a single interstitial Mo atom in a-GeSe (q = 0, ensemble mean over amorphous models, lowest-energy site in each) was studied in r²SCAN (remark: this method missed its lab check; a learned potential made the glass), where its nearest-neighbor distance of Mo equals 2.51 Å.

Mo substituting for Si at an undissociated 60° dislocation in Si (space group Fd$\bar{3}$m) (Burgers vector 1/2⟨110⟩, line along ⟨110⟩, glide plane (111), core structure: glide set, with a 5/7 ring and its core atoms paired along the line, one defect per 15.4 Å of line) was studied in r²SCAN, where its d$_{min}$(Mo–X) in bulk, X = any neighboring atom, charge state 0 equals 2.45 Å, its Löwdin charge of Mo in the bulk, charge state 0 equals 0.42 e, its Hirshfeld μ(Mo), bulk site, charge state 0 equals 1.62 μB and its ΔV$_{rel}$ (bulk, q = 0) equals 5.9 Å³.